Computed values

Compound; Symmetry; Method; Calculated absorption onset relative to the band gap [eV]; Energy at which direct absorption first reaches 10 per micrometre [eV]; Optical absorption coefficient for vertical transitions at a wavelength of 589 nm [per μm]; Photovoltaic efficiency limit of a 0.5 μm film from direct optical transitions [%]
chromium vanadium oxide CrVO3; P1, no. 1; r2SCAN+U shifted to the HSE06 gap; 0.01; 2.95; 0.00; 10.6
francium potassium chromium oxide FrK2CrO4; I-42m, no. 121; r2SCAN+U shifted to the HSE06 gap; 0.33; 4.93; 0.00; 2.5
SnSbSe; R-3m; r2SCAN+rVV10 shifted to the HSE06 gap; 0.20; 0.90; 62; 2.0
copper gold sulfide CuAuS4; P21/m, no. 11; r2SCAN shifted to the HSE06 gap; 0.56; 1.91; 31; 17.1